Simulation summary

formula & symmetry & theory & result \\
\hline
wurtzite GaN & P6_3mc, no. 186 & GGA-PBEsol & largest longitudinal piezoelectric stress coefficient 0.77 C/m²; largest longitudinal piezoelectric strain coefficient 2.7 pC/N; largest longitudinal piezoelectric voltage coefficient 26.8 mV m/N; largest piezoelectric shear coefficient 4.0 pC/N; hydrostatic piezoelectric coefficient 0.2 pC/N; largest coupling of a longitudinal thickness vibration 1.6 % \\
FeMgMo3O14V & P1, no. 1 & r2SCAN+U & largest longitudinal piezoelectric stress coefficient 1.07 C/m²; largest longitudinal piezoelectric strain coefficient 22.7 pC/N; largest piezoelectric shear coefficient 31.4 pC/N; hydrostatic piezoelectric coefficient 25.9 pC/N; largest transverse coefficient e31,f of a clamped film 0.87 C/m² \\
Mg3Ge9B36C & R3m & GGA-PBEsol & largest longitudinal piezoelectric stress coefficient 1.81 C/m²; largest longitudinal piezoelectric strain coefficient 6.4 pC/N; largest longitudinal piezoelectric voltage coefficient 29.0 mV m/N; largest piezoelectric shear coefficient 5.3 pC/N; hydrostatic piezoelectric coefficient 5.1 pC/N; largest coupling of a longitudinal thickness vibration 5.0 % \\